DFT results

1. hafnium zirconium nitride HfZr5N5 (C2/m), dilute-limit Tc incorporation: DFT (r2SCAN) heat of solution of technetium on the zirconium sublattice 2.06 eV, ΔH_sol(Tc on Zr site) at saturation 2.75 eV, change in supercell volume on replacing one zirconium atom with technetium -6.2 Å^3